{"compound": "RuP4H4", "space_group": "I222", "method": "hybrid DFT (HSE06)", "calculated energy gap [eV]": 2.62}
{"compound": "Ga1 Sc5 Zn1", "space_group": "R3m", "method": "DFT (r2SCAN)", "cell volume per atom [Å^3/atom]": 20.9}
{"compound": "Br6 Li2 Re1", "space_group": "P-31m", "method": "r²SCAN+rVV10", "max. atomic moment [Bohr magnetons]": 1.98, "net magnetization [T]": 0.00, "energetic preference for ferromagnetism over the lowest-lying alternative ordering [meV per magnetic atom]": -14}
{"compound": "Ni1 O4 Zn2", "space_group": "Imma", "method": "DFT-PBE", "shear modulus of elasticity [GPa]": 57, "Young's modulus E [GPa]": 152}